α-cristobalite SiO2(101) with 4.9 single silanols per nm², reaction O-H* + InEt3 → O-InEt2* + C2H6 (first ligand exchange), 1.63 nm² cell
functional: HSE06-D3(BJ)//r²SCAN+rVV10
post-reaction slab LUMO (vs. vacuum, any volatile product removed): -1.20 eV